First-principles data

1. monoclinic C3Se2Y6 in C2/m, neutral Se vacancy, 33-atom simulation cell, with respect to the elemental phases: hybrid DFT (HSE06) (remark: doubtful: it includes the strain energy of another functional's geometry) defect formation energy 4.44 eV
2. trigonal Al5Ga in P-3m1, neutral Ga-on-Al antisite defect (site 1 of 3), 24-site supercell, μ_Ga at the Ga-rich limit: MACE-MPA-0 (machine-learned potential) defect formation energy 0.07 eV
3. orthorhombic GeSi3Sn4 in Amm2, neutral interstitial F, 32-atom simulation cell, with respect to the elemental phases: mBEEF (remark: doubtful: it includes the strain energy of another functional's geometry) defect formation energy -2.33 eV
4. Ag5SnSe6 in C2/m, neutral Ag vacancy (site 1 of 3), 36-atom cell, from the pure elements: hybrid DFT (HSE06) (remark: doubtful: it includes the strain energy of another functional's geometry) defect formation energy 0.60 eV
5. trigonal Ba2Bi2Se5 in P-3m1, neutral Bi-on-Se antisite defect (next to 6 Ba), 36-atom simulation cell, with respect to the elemental phases: rev-vdW-DF2 (remark: doubtful: it includes the strain energy of another functional's geometry) defect formation energy 3.65 eV
6. tetragonal Fe2Si2Th in I4/mmm, neutral Fe-on-Th antisite defect, 25-atom simulation cell, with respect to the elemental phases: SevenNet-l3i5 (machine-learned potential) defect formation energy 4.07 eV
7. triclinic MoTa3 in P-1, neutral Ta-on-Mo antisite defect, 32-site supercell, μ_Ta at the Ta-rich limit: hybrid DFT (HSE06) (remark: doubtful: it includes the strain energy of another functional's geometry) defect formation energy -0.08 eV
8. La3YGa4 in P4/mmm, neutral Y vacancy, 32-atom cell, from the pure elements: DFT (r2SCAN) defect formation energy 2.35 eV
9. FeIr4Al3 in P4/mmm, neutral Fe vacancy, 32-atom cell, from the pure elements: DFT (r2SCAN) defect formation energy 0.62 eV
10. TiMoSiC3 in P3m1, neutral Mo-on-Ti antisite (site 1 of 2), 48-atom cell, from the pure elements: DFT-PBEsol defect formation energy 1.84 eV
11. orthorhombic MgO3Zn2 in Pmn21, neutral Mg-on-Zn antisite defect (site 2 of 2), 48-atom simulation cell, with respect to the elemental phases: DFT (LDA) (remark: doubtful: it includes the strain energy of another functional's geometry) defect formation energy -2.12 eV
12. CaPt2ZnSi in P4/nmm, neutral Pt-on-Si antisite, 30-atom cell, from the pure elements: DFT-PBEsol defect formation energy 1.41 eV
13. ScAgZrS4 in Imma, neutral Zr vacancy, 28-atom cell, from the pure elements: DFT-PBEsol defect formation energy 8.51 eV
14. hexagonal N2SSc4Sn in P-6m2, neutral N vacancy, 32-atom simulation cell, with respect to the elemental phases: BEEF-vdW (remark: doubtful: it includes the strain energy of another functional's geometry) defect formation energy 4.51 eV
15. tetragonal InLaOY2 in P4/mmm, neutral interstitial B, 30-atom simulation cell, with respect to the elemental phases: SevenNet-l3i5 (machine-learned potential) defect formation energy 1.08 eV
16. orthorhombic CuMgO2 in Cmme, neutral Mg vacancy, 32-atom simulation cell, with respect to the elemental phases: DFT (LDA) (remark: doubtful: it includes the strain energy of another functional's geometry) defect formation energy 5.73 eV
17. orthorhombic GeMoSi7W3 in Imm2, neutral W vacancy (next to 2 Ge and 8 Si), 36-atom simulation cell, with respect to the elemental phases: DFT (r2SCAN) defect formation energy 2.98 eV
18. rhombohedral CoS2Te in R-3m, neutral Co-on-S antisite defect, 28-atom simulation cell, with respect to the elemental phases: DFT (r2SCAN) defect formation energy 2.35 eV
19. trigonal GeSb2Sc2Te7 in P-3m1, neutral Ge-on-Sb antisite defect, 36-atom simulation cell, with respect to the elemental phases: r2SCAN+rVV10 defect formation energy 0.42 eV
20. orthorhombic Ag3Ba4Cu in Pmm2, neutral Ba vacancy (next to 7 Ag), 32-atom simulation cell, with respect to the elemental phases: PET-OMAD-S (machine-learned potential) defect formation energy 1.49 eV
21. Ta2W3S9Se in R3m, neutral W vacancy (site 3 of 3), 45-atom cell, from the pure elements: optB88-vdW (remark: doubtful: it includes the strain energy of another functional's geometry) defect formation energy 5.35 eV
22. rhombohedral MgSe5Te2Zn6 in R3m, neutral Se vacancy (site 5 of 5), 42-atom simulation cell, with respect to the elemental phases: hybrid DFT (HSE06) defect formation energy 4.02 eV
23. TiAl3 in P63/mmc, neutral Ti-on-Al antisite, 48-atom cell, Ti-rich: optB88-vdW (remark: doubtful: it includes the strain energy of another functional's geometry) defect formation energy -0.57 eV
24. monoclinic Hf5N6Y in C2/m, neutral N vacancy (site 2 of 2), 36-atom simulation cell, with respect to the elemental phases: hybrid DFT (HSE06) (remark: doubtful: it includes the strain energy of another functional's geometry) defect formation energy 3.44 eV